Calculated properties

According to r2SCAN on HSE06 geometries, Li on Ga's site next to Sn on Ga's site in beta-Ga2O3 [C2/m] (charge 0, spin 1/2, on the Ga site with 6 O at a mean 2.00 Å and the Ga site with 6 O at a mean 2.00 Å, about C1 symmetry, nucleus: Ga with 4 O at 1.81 to 1.90 Å, 1.9 Å from the atom with the most spin) has a quadrupole coupling eQVzz/h of ⁶⁹Ga of 20.7 MHz and a net spin on the atom (in its Voronoi cell) of -0.006 electrons.
According to HSE06, the Zn-Mn pair (Zn_{Ga}–Mn_{Ga}) in wurtzite GaN [P6₃mc] (charge 0, spin 3/2, about Cs symmetry, nucleus: Ga with 4 N at 1.93 to 1.97 Å, 3.17 Å from the atom with the most spin, mean of 2 alike) has a quadrupole coupling eQVzz/h of ⁶⁹Ga of 11.4 MHz, a field-gradient asymmetry η of 0.67, a net spin on the atom (in its Voronoi cell) of 0.011 electrons, a net s spin on the atom (in its PAW sphere) of 0.005 electrons, a net p spin on the atom (in its PAW sphere) of 0.009 electrons and a net d spin on the atom (in its PAW sphere) of -0.001 electrons.